intermetallic V₃W₂ in #166; LDA; density of states within about 0.2 eV of the Fermi level: 1.085 states/eV per atom
Rb₂CaMgSb₂ (rubidium calcium magnesium antimonide) in #46; PET-MAD-S 1.6 (machine-learned potential); shear modulus (Hill average): 12.68 GPa; Young's modulus (Hill average): 31.53 GPa; highest zone-centre vibration of the computed cell: 252.8 cm⁻¹; energy relative to the P-4m2 order: 3.298 meV/atom; Poisson's ratio (Hill average): 0.243; longitudinal speed of sound in a polycrystal: 3.243 km/s
intermetallic Co₄PdMn in #8; MACE-MPA-0 (machine-learned potential); bulk modulus: 144 GPa
BeZn₂Se₂Te in #156, biaxially strained by +2.25% in the (101̄0) plane; r2SCAN; volume: 23 Å³/atom
CFN in #107; optB88-vdW; volume: 16 Å³/atom
Al₃N₂As in #119; PBEsol; elastic Debye temperature: 513.4 K
ordered RuAsTe₀.₅Se₀.₅ in #2; HSE06; formation energy: -0.6 eV/atom
ordered In₀.₂₅Ga₀.₃₇₅Al₀.₃₇₅Sb in #156; HSE06; calculated smallest direct gap: 0.635 eV; hole mass (harmonic mean over directions): 0.142 m_e
As4Te3S3 in Cm, +2.4% biaxial strain in the (001) plane; MACE-MPA-0+D3(BJ) (machine-learned potential); volume: 26 Å³/atom
MoCo₃Si₄ (molybdenum cobalt silicide) in #146; r2SCAN; density of states within about 0.2 eV of the Fermi level: 0.692 states/eV per atom
Ga₂SiO₅ in #63; r2SCAN; electron effective mass: 0.35 m_e
Ti4AgAl5 in P4/mmm; EAM (force field); shear modulus (Hill average): 22.31 GPa; Young's modulus (Hill average): 60.68 GPa; elastic constant C11: 135.9 GPa; elastic constant C12: 45.59 GPa; elastic constant C13: 58.64 GPa; elastic constant C33: 75.03 GPa
SnSSe in #49; r2SCANh (remark: doubtful: it includes the strain energy of another functional's geometry); energy relative to the Ima2 order with 71% unlike pairs: 1.090 meV/atom
tetragonal CaTiO3 in I4/mcm, +1.5% uniaxial strain along [110]; PBEsol (remark: doubtful); electron effective mass: 0.74 m_e
B₇As₃Sb₄ in #146, biaxially strained by -1.2% in the (0001) plane; PBEsol; electron effective mass: 0.30 m_e
LaCoNb₂O₇Br in #123; LAK; density of states within about 0.4 eV of the Fermi level: 0.238 states/eV per atom; spin polarisation near the Fermi level: -97.82 %; largest spin moment on one atom: 2.672 μB